First-principles data

[PET-OMat-S (machine-learned potential)] O5RuW in Pmma: VRH shear modulus G = 109.3 GPa, Young's modulus (Voigt–Reuss–Hill average) = 283.3 GPa, ν (Hill average) = 0.296, polycrystalline longitudinal elastic wave velocity vl = 7.182 km s⁻¹, polycrystalline shear wave velocity = 3.863 km s⁻¹, θD from elastic constants = 563.7 K